Calculated properties

Crystal	Symmetry	System	Theory	Remark	Result
Rh₃Zn	Imm2, #44	-	DFT (r2SCAN)	-	average DOS within approximately ±0.2 eV of the Fermi level 0.654 states/eV per atom; avg. Fermi velocity vF 4.437 10⁵ m/s
ZnBi2Se4	R3m	-	optB88-vdW	-	calculated minimum vertical band gap 0.740 eV
BiGaCl₆	R3̄, #148	-	hybrid DFT (HSE06)	-	mean atomic volume 25.5 Å^3/atom
TiMoMn4	F-43m	+1.6% biaxial strain in the (001) plane	DFT (r2SCAN)	doubtful: the average over energy may be far from the value at the Fermi level itself, and can even change the other way	average DOS within approximately ±0.2 eV of the Fermi level 1.449 states/eV per atom